Simulation summary

[PBEsol] CdZn7S6Te2 in P3m1: bulk modulus = 66 GPa